compound  space group  functional  result
GaAl6P7  R3m  PET-OMat-S (machine-learned potential)  single-crystal elastic constant C44 42.42 GPa; Poisson's ratio (Voigt–Reuss–Hill average) 0.254; empirical Vickers hardness estimate 7.200 GPa; longitudinal wave speed c_L in a polycrystal 7.535 km s⁻¹; aggregate shear-wave velocity V_S 4.327 km s⁻¹; θ_D^el 519.6 K
tetragonal NbMo₄Pt₂Rh  #115  MACE-MPA-0 (machine-learned potential)  single-crystal elastic constant C44 40.38 GPa; Poisson's ratio (Voigt–Reuss–Hill average) 0.381; longitudinal wave speed c_L in a polycrystal 4.977 km s⁻¹; aggregate shear-wave velocity V_S 2.186 km s⁻¹; θ_D^el 291.4 K
tetragonal CaAuNiGe₂  #119  PET-OMat-S (machine-learned potential)  single-crystal elastic constant C44 19.80 GPa; Poisson's ratio (Voigt–Reuss–Hill average) 0.373; longitudinal wave speed c_L in a polycrystal 3.713 km s⁻¹; aggregate shear-wave velocity V_S 1.671 km s⁻¹; θ_D^el 210.6 K
tetragonal Rb₂SeCl₄Br₂  #139  PET-OMat-S+D3(BJ) (machine-learned potential)  single-crystal elastic constant C44 10.33 GPa; Poisson's ratio (Voigt–Reuss–Hill average) 0.261; longitudinal wave speed c_L in a polycrystal 2.695 km s⁻¹; aggregate shear-wave velocity V_S 1.533 km s⁻¹; θ_D^el 163.7 K